First-principles data

## zinc-blende GaN (F-43m)
DFT-PBEsol results
mean lattice thermal conductivity at 300 K: 207.0 W/(m K)
mean lattice thermal conductivity at 300 K with a single isotope of each element: 288.3 W/(m K)
measured: GaN (wurtzite, P63mc): thermal conductivity 2.2 W/(cm K) (300 K)

## orthorhombic In4AlAs2Bi3 (Imm2)
DFT-PBEsol results
remark: doubtful; metallic, and in good metals electrons carry most of the heat; the lattice part leaves out scattering by electrons, so may be too high
mean lattice thermal conductivity at 300 K: 1.566 W/(m K)
mean lattice thermal conductivity at 300 K with a single isotope of each element: 1.566 W/(m K)

## Ca4S3Se (Pm-3m)
PET-MAD-S 1.6+D3(BJ) (machine-learned potential) results
mean lattice thermal conductivity at 300 K: 15.68 W/(m K)
mean lattice thermal conductivity at 300 K with a single isotope of each element: 16.40 W/(m K)

## LiNbO3-type TiMgO3 (R3c)
DFT (r2SCAN) results
mean lattice thermal conductivity at 300 K: 13.18 W/(m K)
lattice thermal conductivity across the c axis at 300 K: 13.18 W/(m K)
lattice thermal conductivity along the c axis at 300 K: 13.18 W/(m K)
mean lattice thermal conductivity at 300 K with a single isotope of each element: 13.34 W/(m K)
measured: TiMgO3 (R-3): thermal conductivity 7.53 W/(m K) (commercial dielectric ceramic grade), thermal conductivity 6.7 W/(m K) (ceramic, 298 K, 1.7% porosity)

## AlB2N3 (P63mc), -0.5% biaxial strain in the (0001) plane
PET-OMat-S (machine-learned potential) results
mean lattice thermal conductivity at 300 K: 91.39 W/(m K)
lattice thermal conductivity across the c axis at 300 K: 102.7 W/(m K)
lattice thermal conductivity along the c axis at 300 K: 68.73 W/(m K)
mean lattice thermal conductivity at 300 K with a single isotope of each element: 96.54 W/(m K)

## cubic ZnMg3O4 (P-43m), external pressure of 16 GPa
PET-OMAD-S (machine-learned potential) results
mean lattice thermal conductivity at 300 K: 31.46 W/(m K)
mean lattice thermal conductivity at 300 K with a single isotope of each element: 33.67 W/(m K)

## B3P2Sb (Imm2), at 6 GPa
PET-OMat-S (machine-learned potential) results
mean lattice thermal conductivity at 300 K: 164.6 W/(m K)
mean lattice thermal conductivity at 300 K with a single isotope of each element: 182.8 W/(m K)

## tetragonal Hg2MgTe3 (I-4m2)
DFT (r2SCAN) results
remark: doubtful: two programs disagree under PBEsol
mean lattice thermal conductivity at 300 K: 0.895 W/(m K)
lattice thermal conductivity across the c axis at 300 K: 1.032 W/(m K)
lattice thermal conductivity along the c axis at 300 K: 0.623 W/(m K)
mean lattice thermal conductivity at 300 K with a single isotope of each element: 0.903 W/(m K)

## hexagonal Zn2Ba2Sb2O (P63/mmc)
DFT-PBEsol results
remark: doubtful
mean lattice thermal conductivity at 300 K: 3.153 W/(m K)
lattice thermal conductivity across the c axis at 300 K: 3.435 W/(m K)
lattice thermal conductivity along the c axis at 300 K: 2.590 W/(m K)
mean lattice thermal conductivity at 300 K with a single isotope of each element: 3.184 W/(m K)

## tetragonal Al2InN3 (I-4m2), -3% uniaxial strain parallel to [110]
PET-MAD-S 1.6 (machine-learned potential) results
mean lattice thermal conductivity at 300 K: 102.3 W/(m K)
lattice thermal conductivity across the c axis at 300 K: 124.7 W/(m K)
mean lattice thermal conductivity at 300 K with a single isotope of each element: 103.0 W/(m K)

## HP3-SiS2, biaxial ε∥ = -1.6%, (110) plane
PET-OMAD-S+D3(BJ) (machine-learned potential) results
mean lattice thermal conductivity at 300 K: 9.105 W/(m K)
lattice thermal conductivity across the c axis at 300 K: 8.061 W/(m K)
lattice thermal conductivity along the c axis at 300 K: 11.19 W/(m K)
mean lattice thermal conductivity at 300 K with a single isotope of each element: 9.252 W/(m K)

## cubic ThO2 (Fm-3m), external pressure of 6 GPa
PET-MAD-S 1.6 (machine-learned potential) results
mean lattice thermal conductivity at 300 K: 16.89 W/(m K)
mean lattice thermal conductivity at 300 K with a single isotope of each element: 16.90 W/(m K)
measured: ThO2 (Fm-3m) at ambient pressure: thermal conductivity 13 W/(m K) (300 K)